{"formula": "PdRuCr2Nb4", "sg": "Pm", "xc": "PET-OMat-S (machine-learned potential)", "formation enthalpy [eV/atom]": 0.0}
{"formula": "Zr3C", "sg": "R-3m", "xc": "DFT (PBEsol)", "formation enthalpy [eV/atom]": -0.5}